First-principles data

With PET-OMat-S (machine-learned potential), we obtain for an atomically thin sheet of NbWS4 (+3% equibiaxial in-plane strain) a minimum optical phonon frequency ω_min at the Γ point (imaginary modes negative) of 123.4 cm⁻¹.
With MACE-MPA-0 (machine-learned potential), we obtain for Ba2ScTaO6 (P4/mmm) a compression modulus of 147 GPa.
With GGA-PBEsol, we obtain for Co3Ge2 (P-6m2) a volume per atom of 12.5 Å^3/atom.
Calculations on Rb2CrSi3O9 (P1) with r²SCAN yield a maximum local spin moment of 2.070 μB.
As measured, SiC (P63mc) has a C33 of 553 GPa (4H, 300 K) and a C44 of 169 GPa (hexagonal (4H, 6H), single crystal, one value given for both 4H and 6H). With GGA-PBEsol, we obtain for 4H-carborundum a c33 of 545.3 GPa and a c44 of 156.9 GPa.
With r²SCAN, we obtain for CdZnTe2 (I-42d) an energy relative to the P3m1 phase of -22.23 meV per atom.
Calculations on TiTaC2 (C2/m) (+2.25% uniaxial strain along [001], other dimensions held) with r²SCAN yield a density of states within about 0.2 eV of the Fermi energy of 0.278 states/eV per atom, a strain-induced change in total energy of 9.408 meV per atom and a uniaxial stress σ (positive in tension) of 12.48 GPa.
With r2SCAN+rVV10, we obtain for MoReS4 (P-6m2) (at 6 GPa) an a of 3.126 Å, a c lattice constant of 11.60 Å, a D_calc of 6.944 g cm⁻³, an avg. NN distance rNN of 2.384 Å and an average Mo-site bond length (6 nearest neighbors) of 2.387 Å.